When In2O3 (Ia-3) with Cl on 2.08% of the O sites (9.5×10²⁰ cm⁻³) (periodic array of neutral dopants, at the undoped r2SCAN lattice, site symmetry 1) is calculated with r2SCAN (remark: not checked against measurements), the mean nearest-neighbour distance of chlorine is 2.517 Å, the minimum nearest-neighbor bond length d_min of Cl is 2.403 Å, the maximum nearest-neighbour distance of Cl is 2.648 Å, the Cl offset from the regular lattice position is 0.33 Å and the mean bond distance between the atom to be replaced and its first neighbours in the perfect host crystal is 2.188 Å.
When C2/m β-Ga2O3 with 5.56% Cl-for-O substitution (3.2×10²¹ dopants per cm³) (periodic array of neutral dopants, site beside 3 Ga (1 of them tetrahedral), at the undoped r2SCAN lattice, site symmetry m) is calculated with r2SCAN (remark: not checked against measurements), the mean nearest-neighbour distance of chlorine is 2.341 Å, the minimum nearest-neighbor bond length d_min of Cl is 2.288 Å, the maximum nearest-neighbour distance of Cl is 2.368 Å, the Cl offset from the regular lattice position is 0.44 Å and the mean bond distance between the atom to be replaced and its first neighbours in the perfect host crystal is 1.909 Å.